First-principles data

[r2SCAN+D3(BJ)-ATM] Ca6SO2Br6 (space group P-31m, no. 162), lattice fixed to that of Ca6SO2Cl6: directionally averaged hole effective mass (harmonic mean) = 0.706 mₑ
[r2SCAN+D3(BJ)] CdAs2 (space group I4122, no. 98), +2% (110) biaxial strain, out-of-plane dimension fixed: calculated direct band gap = 1.112 eV
[r2SCAN] KSrSb (space group P63/mmc): directionally averaged hole effective mass (harmonic mean) = 0.193 mₑ, Voigt–Reuss–Hill shear modulus = 17.75 GPa, Young's modulus (Voigt–Reuss–Hill average) = 43.69 GPa, single-crystal elastic constant C11 = 52.50 GPa, single-crystal elastic constant C12 = 23.11 GPa
[N12] PbGe3Te4 (space group R-3m, no. 166): V/N = 27.7 Å^3/atom